First-principles data

## SiO2(101) (α-cristobalite, 4.9 Si–CH3 nm⁻²), O atom (in C5H8O2; bonded to C, and to Si of the surface; accepting an H bond from O) of reacted acetylacetone (enol) (turned into C6H11O2 (with CH3 from the slab, on Si)), coverage = 0.61/nm2
HSE06 ΔSCF on r2SCAN+rVV10 geometries results
remark: its lab check passed, but had no case like this; other products may be lower
core-level O 1s binding energy (from the vacuum level of the adsorbate-free surface, calibrated to one measured line): 536.77 eV
core-level O 1s binding-energy shift (relative to the substrate's own line): 0.02 eV